When a 20-µm-thick 4H-BAs layer with a doping concentration of 3.7 × 10¹⁵ cm⁻³ is calculated with Quantum ESPRESSO (PBE), the VBR is 571 V, the maximum electric field at breakdown is 0.861 MV/cm, the field required for an electron-initiated impact ionization coefficient of 10⁴/cm is 1.11 MV/cm and the drift velocity of electrons at the breakdown electric field is 0.859 10⁷ cm/s.